Calculated properties

## gas-phase dissociative ionization e⁻ + Mo(cod)(CO)2 → Mo(cod)(CO)⁺ + CO + 2 e⁻, cod: 1,5-cyclooctadiene
r2SCAN-D4//ωB97X-D3(BJ) results
remark: not checked against measurements
reaction threshold energy from thermochemistry at 0 K: 7.96 eV

## the gas-phase dissociative ionization e⁻ + HfO2 → HfO + O⁺ + 2 e⁻
PBE0-D3(BJ)//ωB97X-D3(BJ) results
remark: not checked against measurements
reaction threshold energy from thermochemistry at 0 K: 19.27 eV